First-principles data

formula & symmetry & case & method & mean electron effective mass [electron masses] \\
\hline
Ag2CdSiS2Se2 & C2 & +1.6% biaxial strain in the (001) plane & GGA-PBEsol & 0.12 \\